Calculated properties

compound; space group; method; volume-normalized absorption cross section of a small nanosphere in water (400–700 nm) [μm²/μm³]; volume-normalized absorption cross section of a small nanosphere in water (700–1350 nm) [μm²/μm³]
IrTeSe; P3m1; r2SCAN+rVV10; 14; 7.9
Ca₂Pd₂Au₅In; P4/mbm; r²SCAN; 25; 3.4
Mg₃Pd₂Al; Fd3̄m; r²SCAN; 16; 5.6
Y₈CTe₃S₃; R3̄m; r2SCAN+rVV10; 24; 8.8
AgZnSb; C2/m; r²SCAN; 8.2; 2.6
Ca₂RhPt₃Ge₄; P4̄m2; r²SCAN; 26; 5.0
TiNbPt14; P4/mmm; r²SCAN; 9.5; 2.5
La3ZnSn; C2/m; r²SCAN; 18; 4.7